Formula	Symmetry	Method	Formation energy [eV/atom]
Ag5PO4	P-1	r2SCAN+rVV10	-1.0
BaZn4O5	Amm2	r2SCAN meta-GGA	-1.9